With PBEsol, we obtain for CdCu2S3SeTi (space group P1) a theoretical direct gap E_g,dir of 0.997 eV. Calculations on GeZrO3 (space group Pm-3m) with HSEsol yield a theoretical direct gap E_g,dir of 2.785 eV and a median optical excitation energy of 5.559 eV.